* sphalerite ZnTe, tellurium vacancy (VTe), total magnetization (μB): 1 for q = +1, 0 for q = 0: HISS + one-dimensional multiphonon theory with HSE06 coupling (remark: one charge is never the lowest (negative U); one vibration describes it poorly; from an extrapolated curve; such values missed their lab check badly, and real capture can be far faster) direct non-radiative multiphonon capture cross-section for holes at 300 K, defect initially in charge state 0 1.2e-14 cm²
* monoclinic HfO2, yttrium-hydrogen pair (Y(Hf)–H(i)), total magnetization (μB): 1 for q = -1, 0 for q = -2, metastable minimum for q = -1: HSE06 + one-dimensional multiphonon theory (remark: one charge is never the lowest (negative U); the pair isn't bound at some charges; the host also self-traps holes; from an extrapolated curve; other routes probably dominate; depends on where the coupling is taken; such values missed their lab check badly, and real capture can be far faster) direct non-radiative multiphonon capture cross-section for holes at 300 K, defect initially in charge state -2 3.2e-16 cm², direct non-radiative multiphonon capture cross-section for holes at 150 K, defect initially in charge state -2 1.9e-16 cm², direct non-radiative multiphonon capture cross-section for holes at 450 K, defect initially in charge state -2 7.7e-16 cm², C_p (300 K, direct multiphonon capture, defect charge q = -2 before capture) 2.1e-09 cm³/s, E_a of the hole-capture cross-section σ_p(T) around 300 K (initial charge state q = -2) 0.04 eV
* 4H-SiC (P63mc), Mg on Si's site next to Ti on Si's site, on the quasi-cubic site of Si and the quasi-cubic site of Si, net spin 2 μB at charge 0 and 1 μB at charge -1: DD-r²SCAN + one-dimensional multiphonon theory with HSE06 coupling (remark: the spin is unsure; from an extrapolated curve; near or past the s-wave limit, so it only shows fast capture; depends on where the coupling is taken; such values missed their lab check badly, and real capture can be far faster) direct non-radiative multiphonon capture cross-section for holes at 300 K, defect initially in charge state -1 9.5e-15 cm²
* beta-Si3N4, vacancy-hydrogen pair (V(N)–H(i)), N site, CN = 3 (Si), d_avg = 1.74 Å, M = 1 μB (q = -1), 0 μB (q = -2), metastable at q = -1: HSE06 + one-dimensional multiphonon theory (remark: one charge is never the lowest (negative U); from an extrapolated curve; other routes probably dominate; such values missed their lab check badly, and real capture can be far faster) direct non-radiative multiphonon capture cross-section for holes at 300 K, defect initially in charge state -2 8.2e-23 cm², direct non-radiative multiphonon capture cross-section for holes at 150 K, defect initially in charge state -2 5.4e-23 cm², direct non-radiative multiphonon capture cross-section for holes at 450 K, defect initially in charge state -2 2.8e-22 cm², C_p (300 K, direct multiphonon capture, defect charge q = -2 before capture) 9.5e-16 cm³/s, E_a of the hole-capture cross-section σ_p(T) around 300 K (initial charge state q = -2) 0.05 eV
* A-type La2O3, antimony replacing lanthanum (SbLa), total magnetization (μB): 1 for q = -1, 0 for q = -2, metastable minimum for q = -2: HISS + one-dimensional multiphonon theory with HSE06 coupling (remark: one charge is never the lowest (negative U); such values missed their lab check badly, and real capture can be far faster) direct multiphonon-emission cross section for conduction-band electron capture at 300 K, q = -1 4.4e-17 cm²
* α-Al2O3 (R-3c), As on O's site, net spin 1 μB at charge +2 and 0 μB at charge +1: r²SCAN + one-dimensional multiphonon theory with HSE06 coupling (remark: one charge is never the lowest (negative U); such values missed their lab check badly, and real capture can be far faster) direct non-radiative multiphonon capture cross-section for holes at 300 K, defect initially in charge state +1 1.5e-20 cm²
* argutite (GeO2), zinc replacing germanium (ZnGe), total magnetization (μB): 1 for q = -1, 0 for q = -2: DD-r²SCAN + one-dimensional multiphonon theory with HSE06 coupling (remark: other routes probably dominate; such values missed their lab check badly, and real capture can be far faster) direct non-radiative multiphonon capture cross-section for holes at 300 K, defect initially in charge state -2 2.8e-23 cm²
* rhombohedral perovskite LaAlO3, cobalt replacing aluminum (CoAl), total magnetization (μB): 3 for q = -1, 2 for q = -2: HISS + one-dimensional multiphonon theory with HSE06 coupling (remark: depends on where the coupling is taken; such values missed their lab check badly, and real capture can be far faster) direct multiphonon-emission cross section for conduction-band electron capture at 300 K, q = -1 6.7e-21 cm²
* MgO (Fm-3m), Pt on Mg's site, net spin 1 μB at charge +1 and 2 μB at charge 0: DD-r²SCAN + one-dimensional multiphonon theory with HSE06 coupling (remark: the carrier changes its orbital on the way; other routes probably dominate; such values missed their lab check badly, and real capture can be far faster) direct multiphonon-emission cross section for conduction-band electron capture at 300 K, q = +1 1.2e-23 cm²
* zinc-blende CdTe, cadmium vacancy (VCd), total magnetization (μB): 1 for q = -1, 0 for q = -2: HISS + one-dimensional multiphonon theory with HSE06 coupling (remark: one charge is never the lowest (negative U); other routes probably dominate; such values missed their lab check badly, and real capture can be far faster) direct multiphonon-emission cross section for conduction-band electron capture at 300 K, q = -1 9.3e-24 cm²
* 2H-AlN, silicon-vacancy pair (SiAl–VN), total magnetization (μB): 1 for q = -1, 0 for q = -2, metastable minimum for q = -2: DD-r²SCAN + one-dimensional multiphonon theory with HSE06 coupling (remark: one charge is never the lowest (negative U); a lower electronic state was found; depends on where the coupling is taken; such values missed their lab check badly, and real capture can be far faster) direct multiphonon-emission cross section for conduction-band electron capture at 300 K, q = -1 9.6e-20 cm²
* β-Ga2O3 (C2/m), titanium-vacancy pair (TiGa–VO), Ga site: 6-fold O coordination, mean distance 2.00 Å, O site: 3-fold Ga coordination, mean distance 1.87 Å, net moment 0 μB (q = +1) and 1 μB (q = 0): r²SCAN + one-dimensional multiphonon theory with HSE06 coupling (remark: the pair isn't bound at some charges; from an extrapolated curve; such values missed their lab check badly, and real capture can be far faster) direct multiphonon-emission cross section for conduction-band electron capture at 300 K, q = +1 2.8e-16 cm²
* ordered Hf0.5Zr0.5O2 (Pc), chromium replacing hafnium (CrHf), total magnetization (μB): 3 for q = -1, 4 for q = -2: HISS + one-dimensional multiphonon theory with HSE06 coupling (remark: from an extrapolated curve; such values missed their lab check badly, and real capture can be far faster) direct multiphonon-emission cross section for conduction-band electron capture at 300 K, q = -1 4.5e-17 cm²
* zinc-blende GaAs (F-43m), Zn on Ga's site next to a vacancy of Ga, net spin 2 μB at charge 0 and 1 μB at charge -1: HSE06 + one-dimensional multiphonon theory (remark: the same atoms are lower as another defect; it has rearranged away from the named sites; one vibration describes it poorly; near or past the s-wave limit, so it only shows fast capture; such values missed their lab check badly, and real capture can be far faster) direct non-radiative multiphonon capture cross-section for holes at 300 K, defect initially in charge state -1 6.5e-13 cm², direct non-radiative multiphonon capture cross-section for holes at 150 K, defect initially in charge state -1 1.5e-12 cm², direct non-radiative multiphonon capture cross-section for holes at 450 K, defect initially in charge state -1 3.7e-13 cm², C_p (300 K, direct multiphonon capture, defect charge q = -1 before capture) 9.9e-06 cm³/s, E_a of the hole-capture cross-section σ_p(T) around 300 K (initial charge state q = -1) -0.03 eV
* ZB InP, indium antisite on the phosphorus site (InP), total magnetization (μB): 1 for q = -1, 0 for q = -2: HSE06 + one-dimensional multiphonon theory (remark: depends on where the coupling is taken; such values missed their lab check badly, and real capture can be far faster) direct multiphonon-emission cross section for conduction-band electron capture at 300 K, q = -1 2.6e-19 cm², direct multiphonon-emission cross section for conduction-band electron capture at 150 K, q = -1 7.9e-20 cm², direct multiphonon-emission cross section for conduction-band electron capture at 450 K, q = -1 3.8e-19 cm², direct multiphonon electron capture coefficient at 300 K for the defect in charge state -1 1.1e-11 cm³/s, activation energy of the electron capture cross-section near 300 K, charge state -1 0.03 eV
* alpha-quartz SiO2 (P3_221), fluorine-tin pair (FO–SnSi), total magnetization (μB): 0 for q = +1, 1 for q = 0, metastable minimum for q = +1: r²SCAN + one-dimensional multiphonon theory with HSE06 coupling (remark: it has rearranged away from the named sites; such values missed their lab check badly, and real capture can be far faster) direct non-radiative multiphonon capture cross-section for holes at 300 K, defect initially in charge state 0 2.4e-18 cm²
* InGaZnO4 (P2/m), Li on Zn's site next to N on O's site, with its cations ordered, on the O site with 2 Ga + 2 Zn neighbours at a mean 2.03 Å, net spin 2 μB at charge +2 and 1 μB at charge +1, in a metastable form at charge +1: DD-r²SCAN + one-dimensional multiphonon theory with HSE06 coupling (remark: one charge is never the lowest (negative U); one vibration describes it poorly; near or past the s-wave limit, so it only shows fast capture; depends on where the coupling is taken; such values missed their lab check badly, and real capture can be far faster) direct multiphonon-emission cross section for conduction-band electron capture at 300 K, q = +2 1.4e-13 cm²